compound; symmetry; case; functional; remark; bulk modulus [GPa]
tetragonal Mn2FeGaN; P4/mmm, No. 123; -; PET-OMat-S (machine-learned potential); doubtful: it relaxed to a cell whose proportions differ from the given one's by over 8%; 114
tetragonal MnNi3Cu3; I4mm, No. 107; -; MACE-MPA-0 (machine-learned potential); -; 153
tetragonal BaCoGa6; P4/mmm, No. 123; -; SevenNet-0 (machine-learned potential); -; 63
orthorhombic La4Ge2SSe; Imma, No. 74; Imma-ordered, unlike-pair fraction 62%; DFT (PBEsol); -; 68